Calculated properties

MS-PBEl run on In4NP2Sb [P3m1], P3m1 order with 10% unlike pairs (remark: doubtful: it includes the strain energy of another functional's geometry) finished: energy relative to the P3m1 order with 40% unlike pairs = -9.430 meV/atom
r2SCAN+D3(BJ)-ATM run on MoZrSi2C4 [P3m1, no. 156], P3m1 order with 10% unlike pairs finished: energy relative to the P3m1 order with 40% unlike pairs = -103.1 meV/atom